Calculated properties

CuInSe2 (110) contacted by Cu (110)
functional: r2SCAN+rVV10 with HSE06 band edges
remark: this method failed a lab check: a barrier's change between two metals on one substrate
n-type Schottky barrier: -0.0740 eV
p-type Schottky barrier: 0.816 eV

Pr2BiO2 (praseodymium bismuth oxide) (space group I4/mmm), (102) facet
functional: r2SCAN
surface energy γ: 0.79 J/m2